First-principles data

Within PBEsol on rescaled r²SCAN geometries, a freestanding 1.19-nm-thick (110)-oriented thin film of AlSc (Pm-3m) (5-layer slab) (remark: not checked against measurements) is found to have an E − E_bulk per atom at 0 K of 0.291 eV/atom and a (E − E_bulk)/A at 0 K (A the nominal surface area) of 1.47 J/m^2.
the (100) surface of Si0.5Ge0.5, reconstructed p(2×2) with buckled dimers and initially bare, after adsorbing 1.6 O per square nanometre (A = 1.23 nm² per surface cell) was studied in r²SCAN+rVV10 (remark: a rebuilt layer, which a real surface needn't reach; one random arrangement of the alloy), where its number of broken back bonds per cell equals 2.
A Zn atom (bonded to 3 O of the surface) of the adsorbed product of the step O-H* + O-ZnMe* → (O)2Zn* + CH4 (earlier: ZnMe2 binds at O-H and loses Me as CH4) on amorphous SiO2 with 4.1 OH groups/nm² (adsorption density 0.69 nm⁻²) was studied in r²SCAN ΔSCF on r²SCAN+rVV10 geometries (remark: not checked against measurements; one small patch, and a learned potential made the glass; the surface is metastable, as it has a lower form; the product may have lower forms), where its core-level Zn 2p3/2 binding-energy shift (relative to Zn bonded to 2 C in gaseous ZnMe2) equals 0.21 eV, its initial-state part of the Zn 2p3/2 shift (relative to Zn bonded to 2 C in gaseous ZnMe2) equals 0.43 eV and its final-state (screening) part of the Zn 2p3/2 shift (relative to Zn bonded to 2 C in gaseous ZnMe2) equals -0.22 eV.
Within PBEsol, Si at the Σ5 (001) twist grain boundary in fcc Ir (1.35 solute atoms per nm²) (remark: the same calculation in r2SCAN missed its lab check) is found to have a segregation energy at the most favorable segregation site, referenced to the lowest-energy bulk Ir site (negative means segregation is favorable) of -0.77 eV.